{"compound": "manganese cobalt germanide Mn6Co5Ge", "space_group": "Cmmm, no. 65", "system": "(010) surface, 6.0 Å film", "method": "PBEsol", "work function [eV]": 4.83}
{"compound": "Hf2Pt2InBi", "space_group": "I-42d", "system": "neutral Bi-on-Pt antisite, 24-atom cell, from the pure elements", "method": "HSE06", "remark": "doubtful: it includes the strain energy of another functional's geometry", "formation energy [eV]": 6.55}
{"compound": "Mo3TiS2Te6", "space_group": "P3m1, no. 156", "system": "V(S)⁰ (site 1 of 2), 36-atom cell", "method": "r2SCAN+rVV10", "DOS within ~0.4 eV of E_F [states/eV per atom]": 0.383}
{"compound": "intermetallic InGaBi2", "system": "thin film exposing the (110) face, about 13 Å thick (on the ordered crystal's own axes)", "method": "HSE06", "calculated bandgap [eV]": 0.00}